{"formula": "CH2C(O)O adsorbed on the Mo(321) surface", "xc": "rev-vdW-DF2", "shortest bond from adsorbate C to surface Mo [Å]": 2.38, "shortest bond from adsorbate H to surface Mo [Å]": 2.10, "shortest bond from adsorbate O to surface Mo [Å]": 2.00, "longest C-H bond length within the adsorbate [Å]": 1.14, "C-C bond length within the adsorbate [Å]": 1.49, "longest C-O bond length within the adsorbate [Å]": 1.33}